Simulation summary

formula; system; method; remark; reaction enthalpy at 298 K [eV]
reaction Rh(EtCp)(cod)(g) + 81/2 O3(g) → Rh(s) + 15 CO2(g) + 81/2 O2(g) + 21/2 H2O(g); cod: 1,5-cyclooctadiene; ωB97M-V with measured sublimation enthalpies; this method missed its lab check; -164.14
the reaction Mo((CH3)3CN)2Cl2(g) + 1/2 CH3OH(g) → Mo(s) + 2 CH3C(CH3)NH(g) + C2H4(g) + 1/2 CO(g) + 2 HCl(g); -; ωB97M(2) with measured sublimation enthalpies; the same calculation in ωB97M-V missed its lab check; 3.11
reaction Ru(cymene)(tmm)(g) + 14 (CH3)2NNH2(g) → Ru(s) + 14 CH3NCH2(g) + 14 HCN(g) + 24 H2(g); cymene: p-cymene, tmm: trimethylenemethane; CCSD(T) with measured sublimation enthalpies; -; 17.08
the reaction CoCp(CO)2(g) + 2 SiH2I2(g) → CoSi2(s) + 5/2 C2H2(g) + 2 CO(g) + 4 HI(g); -; ωB97M-V with measured sublimation enthalpies and rev-vdW-DF2's formation energy of the solid; this method missed its lab check; 5.46